Calculated properties

- GaIn3O6 (space group Ia-3), Si_Ga: r²SCAN with HSE06 band edges (remark: further charges may be stable) donor level (0/+1) above Ev 2.72 eV, donor level (0/+1) below Ec 0.02 eV